Calculated properties

4H-SiC, Rh at the Si position, in its lowest form at each charge by hybrid DFT (HSE06) (remark: not checked against measurements) => relaxation volume at charge -1, Fermi level at the top of the valence band 6.2 Å³, ΔV_rel (q = -1, E_F = E_C) 5.8 Å³, change in formation energy per unit tensile biaxial strain in the (001) plane for charge state -1 with the Fermi level at the valence band maximum -97 meV/%, strain derivative of the defect formation energy for uniaxial stress along [100] (tensile strain positive), charge state -1, E_F at the VBM, minimum over defect orientations -82 meV/%, upper limit over orientations of the formation energy vs. tensile strain slope, uniaxial stress along [100], charge -1, Fermi energy at the valence band edge -17 meV/%